First-principles data

intermetallic AgNiCu$_2$ (space group P4mm), on the lattice of CoNiCu2
functional: PBE
remark: doubtful
DOS near E$_F$ (about ±0.2 eV): 0.448 states/eV per atom

nickel platinum oxide (NiPtO$_4$), sheet, +1% biaxial strain in its plane
functional: PBE
E(ε) − E(0): 2.649 meV atom⁻¹
average in-plane stress (tensile positive): 1.619 N/m